| Compound | Case | Theory | Remark | Baseline mean ICOHP per surviving W–W back bond, prior to modification, surface W that goes on to bond 1 added Cl [eV] | avg. ICOHP (W–W back bonds, intact), after modification, surface W bound to 1 added Cl [eV] |
|---|---|---|---|---|---|
| initially clean W(110) after adsorption of 4.7 Cl atoms per nm² | lateral cell area of 0.85 nm² | r²SCAN+rVV10 | from a provisional projection | -2.60 | -2.50 |